We ran r²SCAN+rVV10 on Na2Sn2S3 (Cm) and found that its mean atomic volume is 25 Å³/atom.